BaCdF4 (R-3m)
functional: r²SCAN0
calculated band gap: 7.19 eV

KRbMn2O3 (R-3m), at 3 GPa
functional: DFT-PBE
density of states within about 0.2 eV of the Fermi level: 0.482 states/eV per atom
spin polarisation near the Fermi level: -6.53 %